Computed values

Calculations on LiLaS2 (R-3m) with PBEsol+D3 yield a directional harmonic mean hole mass ⟨1/mh*⟩⁻¹ of 0.967 m0. With DFT (PBEsol), we obtain for Ti3Pt3Ge2Si (P3m1, no. 156) a directional harmonic mean hole mass ⟨1/mh*⟩⁻¹ of 0.683 m0, an arithmetic mean of the Voigt and Reuss shear moduli of 67.22 GPa, an E_Hill of 178.3 GPa, a C11 of 274.6 GPa and a C12 of 126.9 GPa. Calculations on SnZrGe2O7 (C2, no. 5) with mTASK (remark: doubtful) yield a directional harmonic mean hole mass ⟨1/mh*⟩⁻¹ of 2.100 m0. Calculations on MgLa2O4 (Imma, no. 74) with hybrid DFT (HSE06) (remark: doubtful) yield a directional harmonic mean hole mass ⟨1/mh*⟩⁻¹ of 1.522 m0. Calculations on Zn2SnSe2S2 (C2) with SG4 yield a directional harmonic mean hole mass ⟨1/mh*⟩⁻¹ of 0.315 m0 and a ΔE_mix vs. I-42m Zn2SnSe4 and I-42m Zn2SnS4 of 3.571 meV per atom. With TASK, we obtain for BaPbMo2O8 (I-4, no. 82) a directional harmonic mean hole mass ⟨1/mh*⟩⁻¹ of 2.518 m0. With DFT (r2SCAN), we obtain for Y2Sc2AlN5 (Immm, no. 71) a directional harmonic mean hole mass ⟨1/mh*⟩⁻¹ of 0.397 m0. With DFT (r2SCAN), we obtain for BaMgS2 (Cmcm) a directional harmonic mean hole mass ⟨1/mh*⟩⁻¹ of 0.778 m0. Calculations on LaPdAs (F-43m) with SCAN+rVV10 yield a directional harmonic mean hole mass ⟨1/mh*⟩⁻¹ of 0.161 m0. With mBJ, we obtain for Cs3SeO4F (P-43m, no. 215) (remark: doubtful) a directional harmonic mean hole mass ⟨1/mh*⟩⁻¹ of 3.982 m0. With DFT (r2SCAN), we obtain for LiTaTe2 (P6_3/mmc, no. 194) a directional harmonic mean hole mass ⟨1/mh*⟩⁻¹ of 0.794 m0. With mBJ, we obtain for LiBa2AgSb2 (P-6m2) a directional harmonic mean hole mass ⟨1/mh*⟩⁻¹ of 0.164 m0. Calculations on Al6PAs2Sb3 (P3m1) with DFT (PBEsol) yield a directional harmonic mean hole mass ⟨1/mh*⟩⁻¹ of 0.245 m0, an arithmetic mean of the Voigt and Reuss shear moduli of 33.67 GPa, an E_Hill of 85.62 GPa, a C11 of 112.2 GPa and a C12 of 38.77 GPa. With DFT-LDA, we obtain for NaHI2 (I4/mcm, no. 140) a directional harmonic mean hole mass ⟨1/mh*⟩⁻¹ of 0.611 m0. Calculations on BaSr3Ag4Sb4 (C2/m) with DFT (r2SCAN) (remark: doubtful: the gap is so narrow that the bands may be inverted) yield a directional harmonic mean hole mass ⟨1/mh*⟩⁻¹ of 0.088 m0. With TASK, we obtain for Pb7Se6Te (R3m) a directional harmonic mean hole mass ⟨1/mh*⟩⁻¹ of 0.970 m0.